First-principles data

compound, system, theory, remark, ¹⁷O NMR quadrupolar coupling parameter C_Q [MHz]
a-InGaZnO₄ obtained at a quenching rate of 3 K ps⁻¹, "O atom (bonded to 1 In and 2 Ga; 3.39 Å from the defect) at an O vacancy (charge 0; the missing O was bonded to 1 In, 1 Ga and 2 Zn; nearest metals Ga at 1.7 Å, Zn at 1.7 Å, In at 2.6 Å, Zn at 2.8 Å and Ga at 3.7 Å)", HSE06 on r²SCAN geometries, such values missed their lab check; a learned potential made the glass, 5.41